First-principles data

We ran r2SCAN+rVV10 on the reaction O-[C3H9Si]* + Si2Cl6 → O-Si(SiCl3)Cl2* + [C3H9Si]Cl at a full inhibitor layer of (dimethylamino)trimethylsilane (bound by SiMe3(NMe2) + H* → SiC3H9* + C2H7N; 2.8 per nm²) on amorphous SiO2 with 4.1 OH per 100 Å² of surface (1.45 nm² cell) (remark: not checked against measurements; an unconfirmed saddle; one patch of a glass that a learned potential made; the slab has a lower form) and found that its transition-state level, with the zero of energy at the separated reactants is 1.64 eV and its activation barrier from the adsorbed state is 2.14 eV. We ran rev-vdW-DF2//r2SCAN+rVV10 on the reaction Hf(NMe2)4 → C8H23HfN4* + H* (by C-H scission; Hf(NMe2)4 = tetrakis(dimethylamido)hafnium) at a full inhibitor layer of C6H6 (bound by C6H6 → C6H6*; 2.5 per nm²), less one molecule per cell, on clean Ru(0001) (1.57 nm² cell) (remark: not checked against measurements; an unconfirmed saddle; the inhibitors move aside, over an unknown barrier) and found that its transition-state level, with the zero of energy at the separated reactants is -0.11 eV, its activation barrier from the adsorbed state is 0.56 eV and its shift of the transition-state energy by the inhibitor, inhibited less uninhibited surface, each at its best site is 2.73 eV. When the reaction acetone → C3H5O* + H* (by C-H scission) on bare W(110) (1.13 nm² cell) is calculated with RPBE//r2SCAN+rVV10 (remark: r2SCAN+rVV10 missed its lab check on barriers), the transition-state level, with the zero of energy at the separated reactants is -0.15 eV. We ran HSE06-D3(BJ)//r2SCAN+rVV10 on the reaction MoO2Cl2 → MoO2Cl* + Cl* at a full inhibitor layer of trimethoxy(propyl)silane (bound by Si(nPr)(OMe)3 + H* → SiC5H13O2* + CH4O; 2.5 per nm²) on amorphous HfO2 with 6.7 OH per nm² (1.19 nm² cell) (remark: not checked against measurements; from a constrained structure, not a true saddle; one patch of a glass that a learned potential made; the top may be a constrained point on the way into the layer) and found that its transition-state level, with the zero of energy at the separated reactants is -0.33 eV and its shift of the transition-state energy by the inhibitor, inhibited less uninhibited surface, each at its best site is 1.51 eV. We ran RPBE//r2SCAN+rVV10 on the reaction RuCp2 → C10H9Ru* + H* (by C-H scission, with further changes of bonds; RuCp2 = bis(cyclopentadienyl)ruthenium) on bare TiSi2(001) in the C54 phase (1.57 nm² cell) (remark: r2SCAN+rVV10 missed its lab check on barriers; a higher saddle may lie on the way; other bonds change too; the slab has a lower form) and found that its transition-state level, with the zero of energy at the separated reactants is -0.04 eV. When the reaction Si-O + NH3 → Si-NH2 + H-O of one molecule with one Si-O bond in amorphous phase of MgSiO3 (at one 1.63 Å bond picked as typical, with the attacked Si bonded to 4 O, and the leaving O to 2 Si at an angle of 125° to the bond) is calculated with PBE0-D3(BJ) on r2SCAN+rVV10 geometries (remark: barely checked against measurements; a learned potential made the glass; other bonds change too; probably about 0.2 eV too low, to judge by coupled cluster on molecules; the search is unsure in glasses with a metal), the ETS (vs. free gas + empty glass) is 2.64 eV. When the reaction N-[C4H8O]* + HfI4 → N-HfI3* + [C4H8O]I* at a full inhibitor layer of butanal (bound by butanal → C4H8O*; 0.9 per nm²) on amorphous Si3N4 surface with 4.3 NH2 nm⁻² and 4.3 NH nm⁻² (1.16 nm² cell) is calculated with optB88-vdW//r2SCAN+rVV10 (remark: not checked against measurements; an unconfirmed saddle; its edge-sharing tetrahedra may be unusually reactive; one patch of a glass that a learned potential made; the slab has a lower form), the transition-state level, with the zero of energy at the separated reactants is -0.77 eV and the activation barrier from the adsorbed state is 0.96 eV. When the reaction P=O + NH3 → P(NH2)-OH of one molecule with one P=O bond in P-doped amorphous SiO2 (PSG) with eight Si atoms for every P atom (simulation cell Si32P4O74) (lowest found in a search over such bonds) is calculated with r2SCAN on r2SCAN+rVV10 geometries (remark: barely checked against measurements; the glass is a bond-switching model; probably about 0.2 eV too low, to judge by coupled cluster on molecules), the ETS (vs. free gas + empty glass) is 1.36 eV. When the reaction Si-O + HF → Si-F + H-O of one molecule with one Si-O bond in amorphous phase of Si2N2O (at one 1.61 Å bond picked as typical, with the attacked Si bonded to 3 O and 1 N, and the leaving O to 2 Si at an angle of 122° to the bond) is calculated with r2SCAN+rVV10 (remark: barely checked against measurements; a learned potential made the glass; other bonds change too; probably about 0.2 eV too low, to judge by coupled cluster on molecules; the highest of 2 saddles; the attacked bond doesn't fully break), the ETS (vs. free gas + empty glass) is 1.31 eV and the activation energy relative to the molecule's lowest-energy state next to the bond is 1.74 eV. When the reaction Si-H + HF → Si-F + H2 of one molecule with one Si-H bond in Si-rich hydrogenated amorphous silicon nitride (a-SiN:H, 13 at.% H, Si52N56H16 supercell) (at one 1.48 Å bond picked as typical, with the attacked Si bonded to 1 H, 2 N and 1 Si, and the leaving H to 1 Si) is calculated with r2SCAN+rVV10 (remark: barely checked against measurements; the glass is a bond-switching model; probably about 0.2 eV too low, to judge by coupled cluster on molecules), the ETS (vs. free gas + empty glass) is 1.27 eV and the activation energy relative to the molecule's lowest-energy state next to the bond is 2.07 eV. We ran r2SCAN+rVV10 on the reaction O-H* + HfCl4 → O-HfCl3* + HCl at a full inhibitor layer of butanethiol (bound by BuSH + OH* → C4H9S* + H2O; 5.6 per nm²), less one molecule per cell, on Cu native-oxide surrogate, Cu2O(100) with 5.6 bridging OH per square nanometer (1.43 nm² cell) (remark: not checked against measurements) and found that its transition-state level, with the zero of energy at the separated reactants is 0.43 eV, its activation barrier from the adsorbed state is 0.85 eV, its shift of the transition-state energy by the inhibitor, inhibited less uninhibited surface, each at its best site is 1.36 eV, its adsorbed-product state energy with respect to the isolated reactants is 0.31 eV and its reaction energy between isolated reactants and isolated products is 0.36 eV. When the reaction O-H* + MoCl5 → O-MoCl4* + HCl at a full inhibitor layer of 1,2,4-triazole (bound by triazole + OH* → C2H2N3* + H2O; 2.7 per nm²) on amorphous Al2O3 with 7.2 OH per nm² (1.11 nm² cell) is calculated with HSE06-D3(BJ)//r2SCAN+rVV10 (remark: not checked against measurements; one patch of a glass that a learned potential made; the slab has a lower form), the transition-state level, with the zero of energy at the separated reactants is -0.51 eV, the activation barrier from the adsorbed state is 1.25 eV, the shift of the transition-state energy by the inhibitor, inhibited less uninhibited surface, each at its best site is 0.93 eV, the adsorbed-product state energy with respect to the isolated reactants is -1.58 eV and the reaction energy between isolated reactants and isolated products is -1.24 eV. We ran rev-vdW-DF2//r2SCAN+rVV10 on the reaction [C2H3O2]* + HfI4 → I* + [C2H3O2]HfI3* at a full inhibitor layer of acetic acid (bound by AcOH → C2H3O2* + ½ H2; 6.7 per nm²), less one molecule per cell, on bare Cu(111) (1.48 nm² cell) (remark: not checked against measurements; the top may be a constrained point on the way into the layer) and found that its transition-state level, with the zero of energy at the separated reactants is 0.24 eV. When the reaction O-H* + HfCl4 → O-HfCl3* + HCl at a full inhibitor layer of acetylacetone (enol) (bound by Hacac + OH* → C5H7O2* + H2O; 3.0 per nm²) on hydroxylated m-ZrO2(-111) with 4.5 × 10¹⁴ bridging OH/cm² (1.33 nm² cell) is calculated with HSE06-D3(BJ)//r2SCAN+rVV10 (remark: not checked against measurements; from a constrained structure, not a true saddle), the transition-state level, with the zero of energy at the separated reactants is -0.12 eV, the activation barrier from the adsorbed state is 0.37 eV and the shift of the transition-state energy by the inhibitor, inhibited less uninhibited surface, each at its best site is 2.69 eV. We ran r2SCAN+rVV10 on the reaction MoCp2H2 → C10H11Mo* + H* (by C-H scission; MoCp2H2 = bis(cyclopentadienyl)dihydridomolybdenum) at a full inhibitor layer of aniline (bound by aniline → C6H6N* + ½ H2; 2.6 per nm²) on bare Mo(110) (1.54 nm² cell) (remark: not checked against measurements; from a constrained structure, not a true saddle; the true top may be higher) and found that its transition-state level, with the zero of energy at the separated reactants is 1.71 eV, its activation barrier from the adsorbed state is 2.48 eV and its shift of the transition-state energy by the inhibitor, inhibited less uninhibited surface, each at its best site is 4.81 eV.